DFT results

free-standing (101) slab of tetragonal (P42/nmc) Hf$_{0.5}$Zr$_{0.5}$O$_2$ with 5 cation layers, Miller indices referred to a 3.6 × 3.6 × 5.2 Å cell, alternating Hf and Zr planes, 2×1 supercell, clean surfaces by LDA on r2SCAN+rVV10 geometries (remark: not checked against measurements) -> γ$_{surf}$ (mean of both faces) 1.44 J m-2, energy above the bulk monoclinic (P21/c) polymorph 490.6 meV per cation, E$_{rel}$ of the parent crystal (reference: bulk monoclinic P21/c) 84.7 meV per cation, unsigned vacuum potential jump ΔV$_{vac}$ between opposite faces 0.01 eV
free-standing (101) slab of tetragonal (P42/nmc) HfO$_2$ with 5 cation layers, hkl for a 3.6 × 3.6 × 5.2 Å cell, ε$_{biax}$ = -3%, bare by r2SCAN on r2SCAN+rVV10 geometries (remark: not checked against measurements) -> γ$_{surf}$ (mean of both faces, relative to the equally strained crystal) 1.32 J m-2, E$_{rel}$ (ref. bulk m-phase, P21/c, at zero strain) 475.7 meV per cation, parent-crystal energy at the film's strain, referenced to the bulk monoclinic P21/c phase at zero strain 128.7 meV per cation, unsigned vacuum potential jump ΔV$_{vac}$ between opposite faces 0.00 eV
substrate-free ZrO$_2$ film 6 cation layers thick, cut parallel to the (100) plane of the monoclinic P21/c crystal, surface loading of 1 NH$_3$ for every 28 Å² of each face by LDA on r2SCAN+rVV10 geometries (remark: not checked against measurements) -> γ$_{surf}$ (mean of both faces, relative to the crystal and free NH3 at 0 K) 0.78 J m-2, energy above the monoclinic bulk (space group P21/c), with NH$_3$ referenced to the free molecule at 0 K 223.5 meV per cation, adsorption energy per NH$_3$ relative to the bare film (negative if favorable) -1.801 eV